(HCl)$_2$(SeCl$_4$) (C2/c) by r2SCAN + SOC → electronic band gap at the r2SCAN+SOC level 3.07 eV